First-principles data

## Co2InSe3 (I-4m2)
r2SCAN meta-GGA results
largest atomic moment: 2.06 μB
magnetisation: 0.00 T
size of the spin polarisation at Fermi level: 0.0 %
lead of parallel spins over the best other order: -63 meV per magnetic atom